First-principles data

At the HSE06 level, a Mg-for-Al substitution (Mg_Al) in theta-alumina (charge +1, spin 1, on the Al site with 6 O at a mean 1.93 Å, about Cs symmetry, nucleus: O with 3 Al at 1.76 to 1.90 Å, 2.95 Å from the atom with the most spin, mean of 2 alike) shows a l = 1 component of the spin population in the atom's PAW sphere of 0.033 electrons.
At the HSE06 level, a F-for-O substitution adjacent to a N-for-O substitution (F_O–N_O) in HZO (HfZrO₄) (Pc) (polar orthorhombic phase, Hf and Zr in alternate (001) planes, charge +1, spin 1/2, on the O site with 1 Hf and 2 Zr at a mean 2.11 Å and the O site with 2 Hf and 1 Zr at a mean 2.11 Å, about C1 symmetry, nucleus: N with 2 Hf at 2.11 to 2.17 Å and 1 Zr at 2.22 Å, part of the defect and with the most spin) (remark: this charge is never the stable one) shows a l = 1 component of the spin population in the atom's PAW sphere of 0.525 electrons.
At the HSE06 level, a Cu-for-Y substitution (Cu_Y) in C-type yttrium oxide (charge +2, spin 1, on the Y site with 6 O at a mean 2.28 Å, about C1 symmetry, nucleus: O with 4 Y at 2.18 to 2.39 Å, 2.76 Å from the atom with the most spin) (remark: a lower, rearranged state exists) shows a l = 1 component of the spin population in the atom's PAW sphere of 0.086 electrons.
At the HSE06 level, a Ni-for-Ti substitution (Ni_Ti) in anatase titanium dioxide (I4₁/amd) (charge +1, spin 1/2, about Cs symmetry, nucleus: O with 1 Ni at 1.84 Å and 2 Ti at 2.17 to 2.39 Å, with the most spin) (remark: a lower, rearranged state exists) shows a l = 1 component of the spin population in the atom's PAW sphere of 0.746 electrons.
At the HSE06 level, Mg on Hf's site next to Si on Hf's site in HfO2 (Pca21) (charge -1, spin 1/2, about C1 symmetry, nucleus: O with 1 Si at 1.89 Å and 2 Hf at 2.09 to 2.21 Å, 2.19 Å from the atom with the most spin) (remark: this charge is never the stable one; the electron may be partly the host's own) shows a l = 1 component of the spin population in the atom's PAW sphere of 0.210 electrons.
According to HSE06, a Be-for-Ga substitution adjacent to a Be-for-Ga substitution (Be_Ga–Be_Ga) in wurtzite gallium nitride (charge -1, spin 1/2, about Cs symmetry, nucleus: N with 1 Be at 1.83 Å and 3 Ga at 1.93 Å, 2.76 Å from the atom with the most spin) has a l = 1 component of the spin population in the atom's PAW sphere of 0.042 electrons.
At the HSE06 level, an Al-for-Si substitution adjacent to an Al-for-Si substitution (Al_Si–Al_Si) in disilicon dinitride oxide (Si₂N₂O) (Cmc2₁) (charge 0, spin 1, about C1 symmetry, nucleus: N with 2 Si at 1.76 to 1.77 Å and 1 Al at 1.89 Å, 2.91 Å from the atom with the most spin) shows a l = 1 component of the spin population in the atom's PAW sphere of 0.474 electrons.
According to HSE06, an Y-for-Hf substitution (Y_Hf) in hafnium silicate (HfSiO₄) (I4₁/amd) (charge 0, spin 1/2, about C1 symmetry, nucleus: O with 1 Si at 1.60 Å, 1 Hf at 2.14 Å and 1 Y at 2.36 Å, 2.45 Å from the atom with the most spin) (remark: the defect's images may have set the spin's place) has a l = 1 component of the spin population in the atom's PAW sphere of 0.066 electrons.